{"compound": "clean Si(001)-2×1", "system": "band of the Ge-H stretch of GeH bonded to three Si (one mode per cell) at the reacting site after the step SiH3CH3(g) → SiH2CH3* + H* (at neighbouring atoms of two dimers in one row (bare Ge and bare Ge)), 2.4 nm² cell", "method": "rev-vdW-DF2", "remark": "not checked against measurements; the product may have lower forms", "surface-normal component of the infrared intensity per cell [km/mol]": 17}
{"compound": "H⁻ + Se channel in DEA to gaseous SeH", "method": "B2GP-PLYP-D3(BJ)//ωB97X-D3(BJ)", "remark": "not checked against measurements", "minimum energy thermochemically required for the reaction at 0 K [eV]": 2.60}
{"compound": "gaseous Mo(NtBu)(NH2)2", "system": "name: diamido(tert-butylimido)molybdenum", "method": "binary-encounter-Bethe (BEB) theory on Hartree-Fock orbitals with an ωB97M-V threshold", "remark": "not checked against measurements; Hartree-Fock's electronic state may differ from DFT's; a ground state's spin is unsure", "Maxwellian electron-impact ionization rate coefficient at T_e = 2 eV [m³/s]": 1.7e-15, "Maxwellian electron-impact ionization rate coefficient at T_e = 3 eV [m³/s]": 8.2e-15, "Maxwellian electron-impact ionization rate coefficient at T_e = 5 eV [m³/s]": 3.9e-14, "Maxwellian electron-impact ionization rate coefficient at T_e = 10 eV [m³/s]": 1.7e-13}
{"compound": "formation of Hhfac* and OOH* from hfac* and H2O2* on Ir(111)", "system": "Hhfac: hexafluoroacetylacetone (enol), hfac: hexafluoroacetylacetonate", "method": "harmonic transition-state theory on r²SCAN+rVV10//rev-vdW-DF2", "remark": "the same calculation in rev-vdW-DF2 missed its lab check on barriers", "log₁₀(k_−1/s⁻¹), reverse step, per site with θ = 1 for each reacting adsorbate, T = 300 °C": 12.9}
{"compound": "a-HfO2/1L-MoS2 heterostructure", "system": "O atom (bonded to 4 Hf at 2.12 to 2.43 Å; 3.1 Å into the amorphous HfO2 from the interface) in a stack", "method": "HSE06 on HSE06+D3(BJ) geometries", "remark": "one small model of the interface", "O IAO charge (ground state) [e]": -0.81}
{"compound": "free-standing (112) slab of tetragonal (P42/nmc) HfO2 with 8 cation layers", "system": "HF adsorbed on both surfaces at 3 per 36 Å² each, indexed to lattice parameters 3.6, 3.6 and 5.2 Å", "method": "LDA on r²SCAN+rVV10 geometries", "remark": "not checked against measurements; it may have no barrier to the lower form; only metastable", "specific surface energy (mean of both faces, relative to the crystal and free HF at 0 K) [J m-2]": -1.13, "total energy referenced to the bulk monoclinic (P21/c) crystal and isolated HF molecules at T = 0 K [meV per cation]": -205.1, "adsorption energy per HF relative to the bare film (negative if favorable) [eV]": -2.299}
{"compound": "(100) surface of Si0.5Ge0.5 with each dimer capped by OH at silicon and H at germanium, the groups alternating sides along the row", "system": "surface O atom (bonded to 2 H; accepting an H bond from O, donating an H bond to O; 0.4 Å above the adsorbate-free surface's top heavy atom) beside reacted H2O2 (split into O (on Si), OH (on Si) and H2O (with OH from the slab, with no bond to the surface)), areal coverage of 0.82 per square nanometer", "method": "r²SCAN on r²SCAN+rVV10 geometries", "remark": "one random arrangement of the alloy; other products may be lower", "Bader effective charge of oxygen in the ground state [e]": -1.29, "Bader atomic charge q(O) in the core-hole final state, hole charge counted [e]": -0.92}
{"compound": "Mo(C2H4)I3 on Mo(110)", "method": "rev-vdW-DF2", "remark": "some starts fell apart, so it may be short-lived", "d(C–H) in the adsorbate [Å]": 1.15, "r_max(Mo–I), adsorbate-internal bonds [Å]": 2.99}
{"compound": "perovskite SrTiO3 with 4 Ca for Sr in 8 formula units", "system": "one quasi-random cell, (001) film at -1% biaxial strain, space group Pm, pseudocubic axes a ≤ b, single domain at 0 K and fixed strain", "method": "PBEsol", "remark": "the same calculation in r2SCAN+rVV10 missed its lab check; the perovskite cell's tilts and polarity may come from its cation order; for one orientation of the dopants; the cell is polar, so this may be a frozen ferroelectric's response; r2SCAN+rVV10 missed a lab check of how strain shifts anatase's soft mode; omits the quantum motion that keeps real SrTiO3 non-polar", "change in out-of-plane polarization from 0 to 1 MV/cm, for the softer sign of the field [μC cm⁻²]": 6.74, "energy-storage density W at 1 MV/cm normal to the film in the softer sense [J/cm³]": 3.73}
{"compound": "reaction OH* → H* + O* on Co/Si-terminated CoSi(100) precovered with 15.4 Si per nm²", "system": "in-plane cell area 1.17 nm²", "method": "RPBE//rev-vdW-DF2", "remark": "not checked against measurements; the surface itself rearranges; the layer rearranges into a higher form than its reference, and a lower one may exist", "surface reaction energy ΔE, each adsorbate in its own cell [eV]": -0.47}
{"compound": "amorphous phase of In-Ga-Zn-O with 1:2:1 cation stoichiometry", "system": "O atom (neighbours Zn at 1.92 Å (which has 4 O), Ga at 1.95 Å (5 O), In at 2.19 Å (5 O), In at 2.22 Å (6 O)), defect-free quenched configuration #3, spectral broadening 1 eV, measured ZnO peak used as the energy calibration standard", "method": "LAK with a full core hole on r²SCAN geometries", "remark": "such values missed their lab check; a learned potential made the glass", "oxygen K-edge photoabsorption onset (defined by σ reaching 0.25 Mb) [eV]": 531.81, "centre of gravity of the oxygen K-edge X-ray absorption spectrum over 528–548 eV [eV]": 539.04, "energy of the 1st of 2 peaks in the oxygen K-edge X-ray absorption spectrum [eV]": 533.9, "position of the 2nd of 2 oxygen K-edge absorption peaks [eV]": 541.4}
{"compound": "gas-phase oxidative addition Ru(dmbd)(CO)2 + Si2H6 → Ru(SiH3)2(dmbd)(CO)2", "system": "dmbd: 2,3-dimethylbutadiene", "method": "ωB97M-V//ωB97X-D3(BJ)", "remark": "this method missed its lab check on transition metals' reaction enthalpies; the bond is only partly broken in the product", "H(products) − H(reactants) at 298 K [kJ mol⁻¹]": -153.9, "ΔG of reaction at 100 °C and 1 bar [kJ mol⁻¹]": -80.3, "ΔG of reaction at 200 °C and 1 bar [kJ mol⁻¹]": -60.6, "ΔG of reaction at 300 °C and 1 bar [kJ mol⁻¹]": -41.2, "ΔG of reaction at 400 °C and 1 bar [kJ mol⁻¹]": -21.9}
{"compound": "(0001) surface of β-Si3N4 with 6.0 NH2 nm⁻² and 6.0 NH nm⁻²", "system": "etch step (*N)2(*NH)SiF + HCOOH(g) → (*N)2SiF(OCHO)···*NH2 (HCOOH adding across the Si-N back bond (to *NH)), surface area of 1.50 nm² per cell", "method": "transition-state theory on r²SCAN+rVV10", "remark": "this method missed its lab check on barriers; a lower path may exist", "log10 of the reaction rate per free site (s⁻¹) from the gas at 1 Torr and 250 °C": -3.7, "log10 of the reaction rate per free site (s⁻¹) from the gas at 1 Torr and 600 °C": -2.0, "log10 of the rate constant (s⁻¹) from the adsorbed state at 25 °C": -6.6, "log10 of the rate constant (s⁻¹) from the adsorbed state at 250 °C": 1.2, "log10 of the rate constant (s⁻¹) from the adsorbed state at 600 °C": 5.3}
{"compound": "α-BeO", "system": "F_{O}, charge state +1, free-carrier scattering neglected, defect concentration 1 × 10²⁰ cm⁻³, directionally averaged", "method": "r²SCAN + T-matrix and Boltzmann transport", "remark": "this method missed its lab check on dopants that give free carriers; the defect's scattering is probably a little low", "LTC at 300 K with the defect modelled solely by changes in interatomic force constants [W/(m·K)]": 244}
{"compound": "gaseous SnMe3(OSiMe3)", "system": "name: trimethyl(trimethylsiloxo)tin", "method": "binary-encounter-Bethe (BEB) theory on Hartree-Fock orbitals with an ωB97M-V threshold", "remark": "not checked against measurements", "peak total electron-impact ionisation cross-section [Å²]": 25.5, "electron impact energy at maximum σ_ion [eV]": 73}
{"compound": "H-containing amorphous SiOCN (11 at.% H, simulated as Si40O40N18C10H14)", "system": "reaction Si-N + H2O → Si-OH + H-N of one molecule with one Si-N bond, one site chosen for a low-lying product: 1.75 Å bond, attacked Si with 2 O and 2 N neighbors, leaving N with 3 Si neighbors, angles to the bond 125° and 126°", "method": "rev-vdW-DF2 on r²SCAN+rVV10 geometries", "remark": "not checked against measurements; the glass is a bond-switching model", "relative energy ΔE of the reactant complex (free gas + empty glass = 0) [eV]": -0.66}
{"compound": "the reaction MoO(OH)Br2* + H* → MoOBr2* + H2O* on Si-terminated Mo3Si(110)", "method": "rev-vdW-DF2", "remark": "this method puts whole depositions too far uphill", "surface reaction energy ΔE, each adsorbate in its own cell [eV]": 0.25}
{"compound": "unpassivated germanium (100) in the p(2×2) tilted-dimer structure", "system": "surface Ge atom (bonded to 3 Ge, and to C of the adsorbate; 0.4 Å below the adsorbate-free surface's top heavy atom) beside reacted AlMe2Cl (split into CH3AlCl (on Ge) and CH3 (on Ge)), areal coverage of 0.78 per square nanometer", "method": "r²SCAN+rVV10", "remark": "other products may be lower", "d_min(Ge–Ge) [Å]": 2.46, "longest Ge-Ge bond distance [Å]": 2.51, "d(Ge–C_ads) [Å]": 1.96}
{"compound": "dehydrated a-SiO2 surface carrying free OH groups (1.4 per nm²) alongside strained, exposed Si atoms", "system": "F atom (bonded to Si of the surface; F-surface Si 1.57 Å) of reacted NF3 (split into FNO (with O from the slab, with no bond to the surface) and 2 × F (on Si)), areal coverage of 0.69 per square nanometer", "method": "PBEsol ΔSCF on r²SCAN+rVV10 geometries", "remark": "not checked against measurements; one small patch, and a learned potential made the glass; the surface is metastable, as it has a lower form; other products may be lower", "ΔE_B(F 1s) relative to N-bonded F in NF3 gas [eV]": -2.42}
{"compound": "non-crystalline Ga2O3", "system": "Ga atom (bonded to 5 O; 3.98 Å from the defect) at interstitial H (charge -1; as a hydroxyl; nearest metals Ga at 2.4 Å, Ga at 2.7 Å, Ga at 3.6 Å, Ga at 3.7 Å and Ga at 3.7 Å)", "method": "LAK on r²SCAN geometries", "remark": "such values missed their lab check; a learned potential made the glass; metals trap two of the electrons, and in HSE06 such forms are almost never as stable as charge +1", "⁷¹Ga C_Q [MHz]": 16.6}
{"compound": "Cu in place of one Ni atom 5.0 Å below the Ni/Si-terminated NiSi(010) surface", "system": "axes b < a < c", "method": "rev-vdW-DF2", "height of Cu relative to the top atomic plane of the clean surface [Å]": -4.97, "off-center displacement of Cu [Å]": 0.04, "nearest-neighbor Cu–Si distance [Å]": 2.33, "nearest-neighbor Cu–Ni distance [Å]": 2.64, "Cu Bader charge [e]": -0.25, "maximal displacement magnitude among host atoms [Å]": 0.08}
{"compound": "SiIOC(CH3)(CHC(CH3)(O))* → SiOC(CH3)(CHC(CH3)(O))* + I* on the Si-terminated PtSi(011) surface (b < a < c)", "method": "rev-vdW-DF2", "remark": "not checked against measurements", "surface reaction energy ΔE, each adsorbate in its own cell [eV]": -0.04}
{"compound": "NH3 on rutile TiO2(110) with a chlorinated surface of 2.6 terminal and 2.6 bridging Cl per nm²", "system": "0.87 intact molecules per nm²", "method": "r²SCAN+rVV10", "Bader charge on the adsorbate (net, positive for electron loss) [e]": 0.12, "vacuum level shift upon adsorption [eV]": -0.40}
{"compound": "gas-phase reaction Co(CO)2(NO)(NH3) → Co(CO)2(NO) + NH3", "method": "a collision-limit estimate on PBE0-D3(BJ)", "remark": "not checked against measurements", "upper limit of log10 k∞ (k∞ in s⁻¹) at 200 °C": 7.0, "upper limit of log10 k∞ (k∞ in s⁻¹) at 300 °C": 8.8, "upper limit of log10 k∞ (k∞ in s⁻¹) at 400 °C": 10.1}
{"compound": "amorphous InGaZnO4 of low density (4.75 g/cm³)", "system": "O atom (bonded to 2 Ga and 1 Zn; 2.81 Å from the defect) at an O vacancy holding one H (charge -1; as H on metal; the missing O was bonded to 1 Ga and 2 Zn; nearest metals Ga at 1.8 Å, Zn at 2.3 Å, Zn at 2.7 Å, In at 3.1 Å and Ga at 3.8 Å)", "method": "r2SCAN", "remark": "such values missed their lab check; a learned potential made the glass; metals trap two of the electrons, and in HSE06 such forms are almost never as stable as charge +1", "electric quadrupole coupling constant C_Q of the O-17 nucleus [MHz]": 5.42, "electric-field-gradient (EFG) asymmetry η": 0.36}
{"compound": "amorphous phase of In-Ga-Zn-O with 3:2:1 cation stoichiometry", "system": "O vacancy holding one H (charge 0; as H on metal; the missing O was bonded to 1 In, 1 Ga and 1 Zn; nearest metals Zn at 1.9 Å, Ga at 1.9 Å, In at 2.2 Å, Ga at 3.3 Å and Ga at 3.8 Å)", "method": "r2SCAN", "remark": "not checked against measurements; a learned potential made the glass; this form is never the stable one in HSE06", "square root of the second central moment of the full EPR spectrum due to In, Ga and H hyperfine interactions [mT]": 293.9, "overall ESR hyperfine broadening from In, Ga and H nuclei (standard deviation σ, single dominant nucleus excluded) [mT]": 192.0, "normalized participation ratio of the spin density (~170-atom cell)": 0.053}
{"compound": "Si–N bond cleavage by HF together with H3O⁺ in the silicon nitride cluster model Si(NH2)3-NHSi(OH)3 in aqueous solution", "system": "with 3 extra water molecules treated explicitly, 1 mol L⁻¹ preassembled etchant, via an associative pathway", "method": "PBE0-D3(BJ)/SMD//B3LYP-D4", "remark": "this method missed its lab check; the change with temperature is unreliable; probably overstates the barrier, as another protonated group would leave first; another path, with a much lower barrier, may be taken instead; ωB97M-V's Si-N barriers are far below those from measured etch rates", "log10 of the reaction rate per bond in 1/s from the Eyring equation at 80 °C with the preassociated etchant complex at 1 M": 2.7}
{"compound": "amorphous phase of In-Ga-Zn-O with 2:1:1 cation stoichiometry", "system": "O atom (neighbours Ga at 1.87 Å (which has 5 O), In at 2.06 Å (6 O), In at 2.10 Å (5 O)), defect-free quenched configuration #3, spectral broadening 1 eV, measured ZnO peak used as the energy calibration standard", "method": "LAK with a full core hole on r²SCAN geometries", "remark": "not checked against measurements; a learned potential made the glass", "cross section at the 1st of 3 maxima in the O K-edge NEXAFS spectrum [Mb]": 0.74, "O K-edge XANES peak height (absolute cross section, 2nd of 3 peaks) [Mb]": 0.79, "σ_abs at the 3rd of 3 O K-edge peaks [Mb]": 0.85}
{"compound": "reaction [ScF(H2O)5]²⁺(aq) + F⁻(aq) ⇌ [ScF2(H2O)4]⁺(aq) + H2O", "method": "ωB97M-V/SMD//B3LYP-D4 with 12 explicit outer waters plus a DLPNO-CCSD(T) correction found without them", "remark": "the same calculation in ωB97M-V/SMD missed its lab check; the method's mean absolute error on like measurements is 2.3 log units", "decadic logarithm of the complexation constant at 25 °C": 10.4}
{"compound": "the gas-phase reaction Al(C2H5)Br2 → Al(CH2)Br2 + CH3", "method": "RPBE//PBE0-D3(BJ)", "remark": "not checked against measurements", "298 K enthalpy of reaction [kJ mol⁻¹]": 315.3}
{"compound": "Cu2O(100) representing native copper oxide (bridging OH density 5.6 nm⁻²) versus methyl-functionalized a-SiO2 representing SiOCH (Si-CH3 density 2.8 nm⁻², OH density 1.4 nm⁻²)", "system": "initial uptake of tricarbonyl(trimethylenemethane)ruthenium after the inhibitor bis(dimethylamino)dimethylsilane (100 Pa; a layer with a one-molecule gap in each cell wherever it stays, which leaves SiOCH with none), precursor partial pressure 10 Pa", "method": "transition-state theory on rev-vdW-DF2//r²SCAN+rVV10 (no better than guessing on published processes)", "remark": "this method missed its lab check on sticking probabilities; first steps on ideal surfaces, not a film's selectivity; one patch of a glass that a learned potential made; the limits are for a further step that takes 1 s or no time; the slab may have a lower form; this approach missed its lab check on selectivity; uptake on SiOCH may be too low; uptake on oxidised Cu is rough", "lower-bound estimate of the decadic logarithm of the uptake-rate ratio of oxidised Cu to SiOCH at 150 °C": -5.0, "lower-bound estimate of the decadic logarithm of the uptake-rate ratio of oxidised Cu to SiOCH at 250 °C": -5.0, "lower-bound estimate of the decadic logarithm of the uptake-rate ratio of oxidised Cu to SiOCH at 350 °C": -4.3, "upper limit of log10 of the uptake rate on oxidised Cu over that on SiOCH at 150 °C": 1.2, "upper limit of log10 of the uptake rate on oxidised Cu over that on SiOCH at 250 °C": 3.1, "upper limit of log10 of the uptake rate on oxidised Cu over that on SiOCH at 350 °C": 4.7}
{"compound": "reaction of PH(O)(OCH2CH3)2 with H2O in water to give CH3CH2OH and PH(O)(OH)(OCH2CH3)", "system": "1 molar in pure water, molecules treated as undissociated, explicit solvent omitted", "method": "r²SCAN-D4/SMD//B3LYP-D4", "remark": "checked against only a few measurements", "free-energy change ΔG from reactants to products at 25 °C [kJ mol⁻¹]": -3.9}